DFT results

[rev-vdW-DF2] gaseous Cu(C13H25N2)(C8H18Si2) (C13H25N2 has SMILES CC(=CC(C)=NCC(C)C)[N-]CC(C)C, C8H18Si2 has SMILES C[Si](C)(C)C#C[Si](C)(C)C), of the crystal in space group P-1, Z = 2 (primitive cell): lowest harmonic wavenumber = 7 cm-1
[rev-vdW-DF2] gaseous ZrC14H28O5, the monomer of Zr2(acac)2(OiPr)6, from the crystal with space group P-1, 1 formula unit per primitive cell: lowest harmonic wavenumber = 13 cm-1